B1 yttrium arsenide; DFT-r2SCAN; density of states within about 0.2 eV of the Fermi level: 0.078 states/eV per atom
ordered PbGeSe$_{1.5}$Te$_{1.5}$ (#8), -1.5% equibiaxial strain in (001); rVV10; density of states within about 0.2 eV of the Fermi level: 0.607 states/eV per atom; energy relative to the unstrained cell: 1.526 meV/atom; mean in-plane stress, positive in tension: -0.518 GPa
L12 TaIr$_3$; vdW-DF2; density of states within about 0.2 eV of the Fermi level: 0.414 states/eV per atom; mean Fermi velocity: 5.766 10⁵ m/s
PtTe (#166), (0001) plane strained biaxially by +2%, remaining dimensions unchanged; PBE+rVV10L; density of states within about 0.2 eV of the Fermi level: 0.477 states/eV per atom; mean Fermi velocity: 7.984 10⁵ m/s
1H-CaAlSi (#187), (0001) plane strained biaxially by +1.5%, remaining dimensions unchanged; PW91; density of states within about 0.2 eV of the Fermi level: 0.351 states/eV per atom; mean Fermi velocity: 6.522 10⁵ m/s
Ag$_2$HgSi (#216); revPBE; density of states within about 0.2 eV of the Fermi level: 0.476 states/eV per atom; mean Fermi velocity: 7.513 10⁵ m/s
ordered NiSi$_{0.75}$Ge$_{0.25}$ (#6), -2.25% equibiaxial strain in (010); RPBE; density of states within about 0.2 eV of the Fermi level: 0.266 states/eV per atom
GaPt$_7$ (#225), constrained to the LiPt$_7$ lattice; DFT-PBEsol; density of states within about 0.2 eV of the Fermi level: 1.086 states/eV per atom
SnGe$_2$ (#139); DFT-PBEsol; density of states within about 0.2 eV of the Fermi level: 0.513 states/eV per atom; mean Fermi velocity: 12.12 10⁵ m/s; energy relative to the P3m1 structure: 124.3 meV/atom
selenium (#221); PBEsol+SOC; density of states within about 0.2 eV of the Fermi level: 0.506 states/eV per atom; mean Fermi velocity: 15.19 10⁵ m/s
CSi9 (R3m); DFT-PBE; density of states within about 0.2 eV of the Fermi level: 0.050 states/eV per atom
Ti$_4$AlN$_5$ (#166); optB88-vdW; density of states within about 0.2 eV of the Fermi level: 0.322 states/eV per atom
AgCuAl$_2$ (#164); DFT-r2SCAN; density of states within about 0.2 eV of the Fermi level: 0.365 states/eV per atom; mean Fermi velocity: 10.42 10⁵ m/s
CuAl2-type AgIn$_2$, +2.4% equibiaxial strain in (100); DFT-PBEsol; density of states within about 0.2 eV of the Fermi level: 0.381 states/eV per atom; mean in-plane stress, positive in tension: 2.124 GPa
LiAg$_7$ (#225), [110] axis strained uniaxially by -1.6%; RPBE; density of states within about 0.2 eV of the Fermi level: 0.271 states/eV per atom
NbSeTe (#187); vdW-DF2; density of states within about 0.2 eV of the Fermi level: 1.200 states/eV per atom; shear modulus (Hill average): 14.81 GPa; Young's modulus (Hill average): 38.58 GPa; elastic constant C11: 94.47 GPa; elastic constant C12: 37.54 GPa; elastic constant C13: 11.15 GPa
FeCoB$_2$ (#38); DFT-PBEsol; density of states within about 0.2 eV of the Fermi level: 0.647 states/eV per atom; mean Fermi velocity: 2.037 10⁵ m/s; spin polarisation near the Fermi level: -33.01 %; largest spin moment on one atom: 0.977 μB
B$_4$N$_3$As (#156); DFT (LDA); density of states within about 0.2 eV of the Fermi level: 0.196 states/eV per atom
Ag$_3$Cu$_3$Sn$_2$ (#6), +0.75% equibiaxial strain in (001); DFT-PBEsol; density of states within about 0.2 eV of the Fermi level: 0.243 states/eV per atom; energy relative to the unstrained cell: 0.540 meV/atom; mean in-plane stress, positive in tension: 0.577 GPa
Ta2W3N5 (Cm), -1.5% biaxial strain in the (010) plane; DFT-r2SCAN; density of states within about 0.2 eV of the Fermi level: 0.417 states/eV per atom; energy relative to the unstrained cell: 12.49 meV/atom; mean in-plane stress, positive in tension: -12.69 GPa
WTi$_3$Si$_4$ (#25); PW91; density of states within about 0.2 eV of the Fermi level: 0.483 states/eV per atom
TiTaRuCo (#99), +1% equibiaxial strain in (110); DFT-PBE; density of states within about 0.2 eV of the Fermi level: 0.689 states/eV per atom; spin polarisation near the Fermi level: 30.05 %; largest spin moment on one atom: 1.313 μB; energy relative to the unstrained cell: 2.749 meV/atom; mean in-plane stress, positive in tension: 3.125 GPa
Ga$_2$AlInAsBi$_3$ (#8), [010] axis strained uniaxially by +1%; DFT-r2SCAN (remark: doubtful); density of states within about 0.2 eV of the Fermi level: 0.036 states/eV per atom
rock-salt indium(III) nitride (#225); AM05 (remark: doubtful); density of states within about 0.2 eV of the Fermi level: 0.010 states/eV per atom